Calculated properties

A Zn atom (bonded to 4 O; 3.51 Å from the defect) at an O vacancy with two H 4.1 and 4.2 Å away (charge 0; as two H on metals; the missing O was bonded to 4 In; the metals nearest to the vacant site are In at 2.3 Å, In at 2.6 Å, In at 2.6 Å, In at 2.8 Å and Zn at 3.0 Å) in amorphous In-Zn oxide (In:Zn = 1:2) was studied in DFT-r2SCAN (remark: not checked against measurements; a learned potential made the glass; with the core hole its sign may differ), where its Zn 1s binding energy shift without final-state effects, relative to the Zn average in the defect-free film equals -0.05 eV and its defect-induced initial-state shift in the Zn 1s binding energy of the same atom equals -0.05 eV. Dissolved Si in niobium(IV) carbide (Fm-3m) (chemical-potential range limited by precipitation of the pure elements or by vacancies forming spontaneously, without other compounds as competing phases) was studied in DFT-r2SCAN (remark: this method missed its lab check; this route is in doubt), where its activation energy for Nb-vacancy-mediated diffusion at equilibrium under Nb-rich conditions, referenced to the most stable site equals 6.89 eV, its activation energy for C-vacancy-mediated diffusion at equilibrium under Nb-rich conditions, referenced to the most stable site equals 3.42 eV, its activation energy for Nb-vacancy-mediated diffusion at equilibrium under C-rich conditions, referenced to the most stable site equals 6.82 eV and its activation energy for C-vacancy-mediated diffusion at equilibrium under C-rich conditions, referenced to the most stable site equals 3.61 eV. Within HSE06 ΔSCF on r²SCAN+rVV10 geometries, a surface Hf atom (bonded to 4 O and 2 F, and to Cl of the adsorbate; 1.1 Å below the adsorbate-free surface's top heavy atom) beside intact adsorbed Cl2 on monoclinic HfO2 with a fluorinated (001) face carrying bridging fluorine at an areal density of 7.6 nm⁻² (θ = 0.95 nm⁻²) (remark: its lab check passed, but had no case like this; one of several forms of this termination; the surface is metastable, as it has a lower form; less sure for a transition metal in a compound) is found to have a hafnium 4f7/2 core-electron binding energy shift (ΔCEBE) from the same level in the substrate of 0.15 eV. the aqueous cleavage of the Si-H bond of Si(SiH3)3-H (a cluster model of silicon) by HF (1 further explicit water, etchant at 1 mol/L, direct path with no adduct) was studied in PBE0-D3(BJ)/SMD//B3LYP-D4 (remark: this method missed its lab check; the change with temperature is unreliable), where its log10 of the per-bond transition state theory rate in s⁻¹ at 80 °C in 1 M etchant equals -10.5. A Si dangling bond (backed by three Si, a centre of the Pb family) near the interface of SiO2 on Si(001) (model 3) (0.9 Å into the Si from interface 1, total charge 0, reaction: Si-H + H2O → Si-OH + H2) was studied in HISS + transition-state theory with a kT/h prefactor (remark: one path at one site in one model; not checked against measurements), where its log10 of the ZPE-corrected reverse rate constant in s⁻¹ at 125 °C equals -11.4 and its log10 of the ZPE-corrected reverse rate constant in s⁻¹ at 400 °C equals -1.2. Within optB88-vdW//rev-vdW-DF2, the reaction Al(CH3)3* → Al(CH3)2* + CH3* on Rh(211) precovered with 1.7 hfac per nm² (1.78 nm² cell, hfac: hexafluoroacetylacetonate) (remark: the same calculation in rev-vdW-DF2 missed its lab check on clean surfaces' barriers; the layer rearranges into a higher form than its reference, and a lower one may exist; an adsorbed state may be short-lived; it may split as it lands; the layer has a lower arrangement that the search missed; the search may have missed a lower arrangement of the layer) is found to have an activation energy (Ea) relative to the adsorbed reactant state of 0.37 eV. Within RPBE//rev-vdW-DF2, the elementary reaction SiH3N(CH3)2* → SiH2N(CH3)2* + H* on the Si-terminated (111) surface of C54-phase TiSi2 at a preadsorbed F coverage of 13.2 nm⁻² (surface cell area 1.36 nm²) (remark: the layer has a lower arrangement that the search missed; the barrier may be too high, as the path starts above the reactants' lowest state; the surface itself rearranges; counts from the reactant's rearranged layer; the top may be too high, as its layer is in a higher form than the reactant's; the search may have missed a lower arrangement of the layer; may include a further rebuilding of the surface; the layer is metastable; any barrier to entering the layer is left out) is found to have a transition-state energy relative to the gas-phase reactant of 0.78 eV. (Nd, Al) co-substituted perovskite BaTiO3 (2 Nd on Ba sites and 2 Al on Ti sites per 8 formula units) (single SQS, zero stress, space group Cm) was studied in HSE06 on r²SCAN+rVV10 geometries (remark: not checked against measurements; 4f levels left out), where its theoretical bandgap equals 3.41 eV. Within CCSD(T) with measured sublimation enthalpies, the reaction Cu(hfac)(vtms)(g) + 11/2 H2O2(g) → Cu(s) + vtms(g) + 5 CO2(g) + 3 H2O(g) + 6 HF(g) (hfac: hexafluoroacetylacetonate, vtms: vinyltrimethylsilane, SiC5H12) is found to have a ΔrH(298 K) of -20.18 eV. The vacancy–yttrium complex (v_{N}–Y_{Al}) in wurtzite aluminium nitride (charge -1, spin 1, about Cs symmetry, nucleus: Al with 3 N at 1.90 to 1.95 Å, 2.91 Å from the atom with the most spin, mean of 2 alike) was studied in DD-PBE0 on HSE06 geometries (remark: the ground state is unsure), where its quadrupole coupling constant CQ(²⁷Al) equals -4.30 MHz and its ∫(ρ↑ − ρ↓) dV over the atom's Voronoi cell equals 0.269 electrons. the aqueous cleavage of the Hf-N bond of HfF3-NHHf(OH)3 (a cluster model of the oxidised surface of a nitride of Hf) by OH⁻ (3 further explicit waters, etchant at 1 mol/L, hydrolysis) was studied in ωB97M-V/SMD//B3LYP-D4 (remark: this method missed its lab check; the change with temperature is unreliable; the metal has fewer neighbors than in many solids, so may react far more easily than its film; the metal may hold too few waters; ωB97M-V's barriers on metals are below measured ones; forms with a further bridge, which can be much lower, were left out), where its largest free energy barrier at 80 °C measured from the reactants or any preceding minimum equals 86.3 kJ/mol and its log10 of the per-bond transition state theory rate in s⁻¹ at 80 °C in 1 M etchant equals 0.1. Within DFT-r2SCAN, a free-standing 1.02 nm diameter [0001] nanowire of Ta2N (P-3m1) (30 atoms per repeat, as Ta20N10) (remark: this method missed its lab check on elements' work functions; magnetic here, unlike the bulk, perhaps spuriously) is found to have an electron work function of 3.89 eV.